Simulation summary

rev-vdW-DF2 predicts that SiH(CH3)3 adsorbed on Mo(110) precovered with 2.9 (CH3)3CN per nm² (1.75 nm² cell) (remark: this method missed its lab check on clean surfaces; an adsorbed state may be short-lived; it may split as it lands; the clean surface's cell may differ in width) has an adsorption energy penalty vs. the clean surface (positive = weaker binding) of 0.04 eV.

RPBE//rev-vdW-DF2 predicts that adsorbed TaF5 on Si-terminated TaSi2(10-12) carrying 7.9 pre-adsorbed Cl per nm² (surface cell area 1.53 nm²) (remark: the same calculation in rev-vdW-DF2 missed its lab check on clean surfaces; the surface itself rearranges; the layer rearranges into a lower form than its reference; may include a further rebuilding of the surface; it binds differently on the clean surface) has an adsorption energy penalty vs. the clean surface (positive = weaker binding) of 0.23 eV.

r²SCAN+rVV10//rev-vdW-DF2 gives N2O* on O-precovered Ir(111), 9.7 O nm⁻² (surface cell area 1.03 nm²) (remark: the same calculation in rev-vdW-DF2 missed its lab check on clean surfaces; the search may have missed a lower arrangement of the layer; it binds differently on the clean surface) an adsorption energy penalty vs. the clean surface (positive = weaker binding) of 0.44 eV.

rev-vdW-DF2 predicts that RuCl2(CO)3* on Zn-precovered Ru(0001), 15.7 Zn nm⁻² (surface cell area 1.02 nm²) (remark: this method missed its lab check on clean surfaces; it may split as it lands; an adsorbed state may be short-lived) has an adsorption energy penalty vs. the clean surface (positive = weaker binding) of 2.65 eV.